DFT results

Calculations on NH4Cu2Mg2Br7 [Pc] with HSEsol yield a calculated least direct gap of 3.53 eV, a density of 3.54 g/cm³ and an energy above competing phases of 40 meV/atom.
With r2SCAN, we obtain for Ba3IF5 [P4/nmm] an electronic permittivity by r2SCAN of 2.71.
With r²SCAN+rVV10, we obtain for a TlIn7P8(210) slab [F-43m] a surface energy of 0.99 J/m².
Calculations on Zr3Ru4Bi [P4/mmm] with r²SCAN+rVV10 yield a net moment of 0.00 μB per atom.
With r2SCAN, we obtain for Cs2Gd5Au2As5 [I4/mmm] a density of 7.40 g/cm³, an energy above competing phases of 156 meV/atom, a cohesive energy of 4.24 eV/atom and a states at Fermi level of 0.03 per eV per atom.
With r²SCAN+rVV10, we obtain for CsHf11Bi3 [C2/m] a net moment of 0.00 μB per atom.
With r²SCAN+rVV10, we obtain for NiAuGa [P4mm] a shear modulus of 30 GPa and a Young's modulus of 85 GPa.
Calculations on Cs8RaTi2O9 [P1] with r2SCAN yield a volume of 25.6 Å³ per atom.
Calculations on Ba2IrPtSi2 [P2_1] with r2SCAN yield a shear modulus of 26 GPa and a Young's modulus of 70 GPa.
Calculations on Zr3In [Pmma] with r2SCAN yield an energy of formation of -0.27 eV per atom.
Calculations on a CuTiRuO6(100) slab [Pc] with r2SCAN yield an adsorption energy of F by r2SCAN of 0.89 eV.
With revTPSS, we obtain for Tm5PdGe2 [Cmcm] (remark: 4f moments left out) a net moment of 0.00 μB per atom.